Simulation summary

## MgSrBaCl6 (P-31c)
r2SCAN+rVV10 results
conduction-band effective mass: 0.44 m0

## AlGa2La8 (Immm)
DFT (r2SCAN) results
interband imaginary permittivity ε″ at 0.5 eV: 100
interband imaginary permittivity ε″ at 0.75 eV: 58
interband imaginary permittivity ε″ at 1 eV: 48
interband imaginary permittivity ε″ at 1.25 eV: 43
interband imaginary permittivity ε″ at 1.5 eV: 38
interband imaginary permittivity ε″ at 2 eV: 24